Computed values

| formula | space group | system | experiment | method | remark | electron affinity χ [eV] |
|---|---|---|---|---|---|---|
| MgO (magnesium monoxide) | - | (110) slab, 4.5 Å film | MgO (Fm-3m): electron affinity = 1 eV | HSE03 | - | 2.95 |
| GeSb2Se2Te2 | R3m | sheet, 2 layers | - | MS2 | doubtful | 5.06 |
| B2NP | R3m | (11-20) surface, 5.8 Å film | - | optB88-vdW | - | 4.30 |
| rhombohedral LaRbO$_{2}$ | #166 | (11-20) slab, 5.6 Å film | - | AM05 | - | 0.36 |
| GeSSe | P3m1 | sheet, 2 layers | - | r²SCAN+D3(BJ) | doubtful | 6.09 |
| LiGaTe$_{2}$ (lithium gallium ditelluride) | - | (11-20)-oriented slab, about 11 Å thick (on the ordered crystal's own axes), with S for the outermost Te | - | HSEsol | - | 4.26 |
| tetragonal rutile tin(IV) oxide | - | (100) slab, 9.5 Å film | SnO2 (P42/mnm): electron affinity = 4.9 eV | GGA-PBEsol | - | 6.44 |
| rhombohedral ScKO$_{2}$ | #166 | (11-20) slab, 6.4 Å film | - | DFT-LDA | - | 1.37 |
| A-lanthanum(III) oxide | - | (11-20) slab, 9.8 Å film | La2O3 (P-3m1): electron affinity = 1.9 eV | HSE06@PBE | - | 0.95 |
| trigonal Al$_{3}$P$_{2}$As | #156 | (11-20) slab, 5.9 Å film | - | HSE06@PBE | - | 4.92 |
| rhombohedral GeBi$_{2}$Te$_{4}$ | #166 | ultrathin sheet, 1 layer | - | rev-vdW-DF2 | - | 4.36 |
| SiSSe | - | ultrathin sheet | - | HSE06@PBE | doubtful | 5.09 |
| Hf2ZrSe3S3 | - | sheet | - | WC | doubtful | 5.27 |
| triclinic NbS$_{2}$Br$_{2}$ | #2 | ultrathin sheet, 1 layer | - | HSE06@PBE | - | 3.40 |
| chalcopyrite CaGeN$_{2}$ | - | (110) slab, 3.8 Å film | - | HSE06@PBE | - | 2.47 |
| In$_{2}$SbBi | - | (11-20)-oriented slab, about 7 Å thick ({110} on the underlying cubic axes) | - | GGA-PBE | - | 4.14 |